Ag3As [#194], Ag_i (q = 0), 24-atom simulation cell by PBE → average DOS within approximately ±0.4 eV of the Fermi level 0.276 states/eV per atom
CuPt-ordered GaAs0.5Sb0.5 [#160], Ge_As, 1 in every 7 substituted by PBE → average DOS within approximately ±0.4 eV of the Fermi level 0.131 states/eV per atom
WMo2C3 [#187] by LAK → average DOS within approximately ±0.4 eV of the Fermi level 0.183 states/eV per atom
HfTiSe2Te2 [#6], As_Te (next to 1 Hf and 2 Ti), 1 in every 8 substituted by r2SCAN+D3(BJ) → average DOS within approximately ±0.4 eV of the Fermi level 0.225 states/eV per atom
γ′-Cu3Al, Zn_Al, 25% Zn substitution by PBE+D3 → average DOS within approximately ±0.4 eV of the Fermi level 0.300 states/eV per atom
Si6GeC3Sn2 [P1] by PBEsol → average DOS within approximately ±0.4 eV of the Fermi level 0.166 states/eV per atom, G_H 46.78 GPa, E_VRH 118.5 GPa, largest normal-mode wavenumber at the simulation cell's Brillouin-zone center 1110 1/cm
WHfSTe3 [#156] by optB88-vdW → average DOS within approximately ±0.4 eV of the Fermi level 0.398 states/eV per atom
L10 MnGa [P4/mmm], Mo substituting for Mn, under +1.5% of biaxial strain in the (001) plane, 12.5% Mo by PW91 → average DOS within approximately ±0.4 eV of the Fermi level 0.573 states/eV per atom, near-E_F spin polarization -18.60 %, total spin moment m_s of the cell 18.03 μ_B, largest local spin magnetic moment μ_spin 2.619 μ_B
Hf2TiC3 [I4/mmm] by PBEsol → average DOS within approximately ±0.4 eV of the Fermi level 0.151 states/eV per atom
Hg3SI [Pm-3m] by r²SCAN (remark: doubtful) → average DOS within approximately ±0.4 eV of the Fermi level 0.306 states/eV per atom
ordered Sn0.5Ge0.25Si0.25 [#156] by PBEsol (remark: doubtful) → average DOS within approximately ±0.4 eV of the Fermi level 0.133 states/eV per atom
TaWS2Se2 [#156], v_Ta (q = 0), 24-atom simulation cell by rev-vdW-DF2 → average DOS within approximately ±0.4 eV of the Fermi level 0.207 states/eV per atom
Si2CGe [#160], Sb_Si (next to 4 C), 1 in every 16 substituted by GFN1-xTB (tight binding) → average DOS within approximately ±0.4 eV of the Fermi level 0.135 states/eV per atom
NiFe [#69], Ni_Fe (q = 0) (next to 6 Fe and 6 Ni), 32-atom simulation cell by r²SCAN → average DOS within approximately ±0.4 eV of the Fermi level 0.727 states/eV per atom, near-E_F spin polarization -62.91 %, total spin moment m_s of the cell 53.44 μ_B, largest local spin magnetic moment μ_spin 2.961 μ_B
ordered Zr0.5Ti0.5Si [#11], Ta_Zr, 25% Ta substitution by PBEsol → average DOS within approximately ±0.4 eV of the Fermi level 0.370 states/eV per atom
B3 HfN, B_N, 1 in every 16 substituted by PBEsol → average DOS within approximately ±0.4 eV of the Fermi level 0.324 states/eV per atom
ordered Ta0.5Nb0.5O2 [#47] by LDA → average DOS within approximately ±0.4 eV of the Fermi level 0.428 states/eV per atom
r-TiAl2 by vdW-DF-cx → average DOS within approximately ±0.4 eV of the Fermi level 0.460 states/eV per atom
La3TiAl2O9 [P-3m1] by PBEsol (remark: doubtful) → average DOS within approximately ±0.4 eV of the Fermi level 0.240 states/eV per atom, near-E_F spin polarization 70.28 %
Re3As2S3 [#189], v_Re (q = 0), 24-atom simulation cell by PBEsol → average DOS within approximately ±0.4 eV of the Fermi level 0.564 states/eV per atom
TiTaSi4 [#13] by PBEsol → average DOS within approximately ±0.4 eV of the Fermi level 0.286 states/eV per atom
CoNiSi4 [#59], Mn_Co, 1 in every 4 substituted by LAK → average DOS within approximately ±0.4 eV of the Fermi level 0.277 states/eV per atom
CoAuSi2 [#31], v_Au (q = 0), 32-atom simulation cell by PBEsol → average DOS within approximately ±0.4 eV of the Fermi level 0.369 states/eV per atom
A15 Mo3Ga [#223], v_Mo (q = 0), 32-atom simulation cell by LDA → average DOS within approximately ±0.4 eV of the Fermi level 0.593 states/eV per atom